| Crystal | Space group | Case | Theory | Remark | Result |
|---|---|---|---|---|---|
| tetragonal TiTaCu | P4/nmm | neutral C interstitial defect, 24-atom supercell, referenced to the pure elements | r2SCAN+SOC | doubtful: it includes the strain energy of another functional's geometry | formation energy E$_{f}$ -1.19 eV |
| monoclinic RbAgGaF$_{6}$ | C2 | (100)-oriented surface, slab thickness = 11.5 Å | OFR2 | - | valence band maximum below the vacuum level 6.99 eV |
| orthorhombic NbPt$_{2}$ | Immm | (110)-oriented surface, slab thickness = 9.1 Å | r2SCAN meta-GGA | - | density of states within about 0.2 eV of the Fermi energy 0.573 states/eV per atom |
| tetragonal Fe$_{2}$Ir$_{9}$Ni | P4/mmm | neutral Ni vacancy, 48-atom supercell | r2SCAN meta-GGA | - | mean outward displacement of first-shell atoms from the defect site -0.048 Å; largest displacement magnitude among host-lattice atoms 0.074 Å |
| monoclinic Sc$_{5}$Cu$_{2}$ | C2/c | neutral Cu self-interstitial, supercell of 28 atoms, under copper-rich conditions | r2SCAN meta-GGA | - | formation energy E$_{f}$ 0.08 eV |
| orthorhombic Cd$_{2}$GeAs$_{4}$ | Pnma | Ga-on-As substitution (3-fold site), 1 out of 16 | HSE06 hybrid DFT | - | calculated largest E$_{g}$ near the Fermi energy 0.621 eV; calculated energy gap between occupied and unoccupied states 0.621 eV |
| tetragonal Ti$_{6}$RhCu | I4/mmm | (100)-oriented surface, slab thickness = 10.6 Å | r2SCAN+SOC | - | work function 4.06 eV |
| rhombohedral ordered In$_{0.5}$Al$_{0.5}$Se | R3m | neutral O interstitial defect, 28-atom supercell, referenced to the pure elements | WC | doubtful: it includes the strain energy of another functional's geometry | formation energy E$_{f}$ -2.19 eV |
| orthorhombic PtZnCo$_{7}$ | Imm2 | - | PET-OMat-S (machine-learned potential) | - | polycrystalline transverse sound velocity 2.753 km/s; elastic-constant Debye temperature T$_{D}$ 402.3 K |
| MgCd2S3 | P3m1 | Al substituting for Cd (site 4 of 4), 1 in 12 | mBEEF | doubtful: it includes the strain energy of another functional's geometry | substitution energy E$_{sub}$ 0.20 eV |
| hexagonal Hf$_{4}$ZnGaN$_{2}$ | P-6m2 | Cd-on-Zn substitution, 1 out of 4 | r2SCAN meta-GGA | - | a-axis lattice constant 3.219 Å; length of lattice vector c 13.91 Å; average bond length at the dopant site (12 nearest neighbors) 3.086 Å; ΔV$_{atom}$/V$_{atom}$ 1.083 % |
| orthorhombic Hf$_{2}$O | Pnnm | (010)-oriented surface, slab thickness = 8.5 Å | vdW-DF-cx | - | work function 3.51 eV |
| Ta2N | P-31m | Sr substituting for Ta, 1 in 18 | HSE06 hybrid DFT | - | substitution energy E$_{sub}$ 3.99 eV |
| hexagonal La$_{6}$AlTe$_{2}$ | P-62m | - | PET-MAD-S 1.6 (machine-learned potential) | - | wavenumber of the lowest-lying optical phonon at the Brillouin zone centre (negative if imaginary) 11.48 cm⁻¹ |
| NiGaSn | F-43m | Si substituting for Ga, 1 in 8 | DFT-LDA | - | density of states within about 0.4 eV of the Fermi energy 0.363 states/eV per atom |
| tetragonal Co$_{2}$Fe | I4/mcm | (101)-oriented surface, slab thickness = 8.6 Å | r2SCAN+rVV10 | - | calculated E$_{gap}$ 0.00 eV |